Simulation summary

Task: estimate the rVV10 result for C₁₂H₁₆CdN₂O₈ in C2/m, monoclinic (under 6 GPa pressure).
Answer: electron band mass 1.45 m_e

Q: What does r2SCAN give for ZrFeBiSrO₆ in R3, rhombohedral (remark: not the ground state; doubtful: two programs disagree under PBEsol)?
A: The electron band mass is 3.32 m_e.

Task: estimate the rev-vdW-DF2 result for ordered Mo₀.₇₅W₀.₂₅Te₂ in Imm2, orthorhombic (uniaxial [100] strain of -1.6%) (remark: doubtful).
Answer: electron band mass 0.47 m_e

Task: estimate the PBEsol result for CdLi₂SiS₂Se₂ in Cc, monoclinic.
Answer: electron band mass 0.22 m_e

Q: What does MS0 give for Ag6AsPS8 in Pm?
A: The electron band mass is 0.24 m_e.

Task: estimate the TASK result for rocksaline MoMgN₂ (uniaxial [112̄0] strain of +0.5%).
Answer: electron band mass 0.56 m_e

Q: What does WC give for AlGa₂P₃ in Cm, monoclinic (remark: doubtful)?
A: The electron band mass is 0.27 m_e.

Task: estimate the LDA result for Ba3ZnAs2O in P4/mmm (at 2 GPa).
Answer: electron band mass 0.24 m_e

Q: What does GLLB-SC give for POF in P2₁, monoclinic (uniaxial [001] strain of +1.2%)?
A: The electron band mass is 1.63 m_e.

Task: estimate the PBEsol result for LiTlThSe₃ in Cmcm, orthorhombic.
Answer: electron band mass 0.59 m_e

Task: estimate the r2SCAN+D4 result for C₃₀H₂₀ in P1̄, triclinic (remark: doubtful).
Answer: electron band mass 5.32 m_e

Q: What does mBJ give for orthorhombic ZnSiN₂ in Pna2₁, orthorhombic (shear strain of +1.5% between the [001] and [100] directions)?
A: The electron band mass is 0.37 m_e.